First-principles data

| compound | system | theory | remark | electron collisional ionisation rate coefficient in a Maxwellian plasma with kT_e = 2 eV [m³/s] | electron collisional ionisation rate coefficient in a Maxwellian plasma with kT_e = 3 eV [m³/s] | electron collisional ionisation rate coefficient in a Maxwellian plasma with kT_e = 5 eV [m³/s] | electron collisional ionisation rate coefficient in a Maxwellian plasma with kT_e = 10 eV [m³/s] |
|---|---|---|---|---|---|---|---|
| gaseous Hf(OMe)4(thf) | name: tetramethoxo(tetrahydrofuran)hafnium | binary-encounter-Bethe (BEB) theory on G0W0 levels//ωB97X-D3(BJ) | not checked against measurements | 8.6e-16 | 7e-15 | 4.7e-14 | 2.5e-13 |
| gaseous WCl5(NHMe) | name: pentachloro(methylamido)tungsten | binary-encounter-Bethe (BEB) theory on G0W0 levels//ωB97X-D3(BJ) | not checked against measurements | 6.1e-16 | 5.6e-15 | 3.8e-14 | 2e-13 |